According to GGA-PBEsol, AlAg (P-6m2, hexagonal) (+2.4% biaxial strain in (0001), no Poisson relaxation) has a lowest optical phonon at the zone centre (negative if imaginary) of 129.2 cm⁻¹. At the GGA-PBE level, HfBa2O4 (I4/mmm, tetragonal) shows a lowest optical phonon at the zone centre (negative if imaginary) of 83.41 cm⁻¹, a mean electronic relative permittivity of 4.360, a long-wavelength refractive index (mean over directions) of 2.088 and a birefringence (extraordinary less ordinary index) of 0.024. According to r²SCAN, a sheet of In2SeS (+4% uniaxial strain in its plane, at right angles to a shortest lattice vector) has a lowest optical phonon at the zone centre (negative if imaginary) of 40.50 cm⁻¹. According to PET-OMat-S+D3(BJ) (machine-learned potential), wurtzite InN (P63mc) (+2.4% shear strain between [0001] and [1-100]) has a lowest optical phonon at the zone centre (negative if imaginary) of 84.19 cm⁻¹.